{"formula": "Al3Hf", "sg": "I4/mmm", "case": "interstitial C next to a vacancy of Al, vacancy on the 4d Al site, in a hole beside the vacant site, D022 structure", "xc": "RPBE", "remark": "not checked against measurements", "relative formation energy of C (most stable site = 0) under extreme Al-rich conditions, at which a native defect forms at no energy cost [eV]": 2.21, "relative formation energy of C (most stable site = 0) under extreme Hf-rich conditions, at which a native defect forms at no energy cost [eV]": 1.49, "defect formation energy relative to the lowest-energy C site, with chemical potentials halfway between their extremes [eV]": 1.85}